Computed values

At the HSE06 hybrid DFT level, NiWAs2 in P63/mmc shows a density of states within about 0.2 eV of the Fermi level of 0.222 states/eV per atom, a shear modulus (Hill average) of 92.50 GPa, a Young's modulus (Hill average) of 236.8 GPa, an elastic constant C11 of 268.3 GPa, an elastic constant C12 of 108.8 GPa and an elastic constant C13 of 146.8 GPa.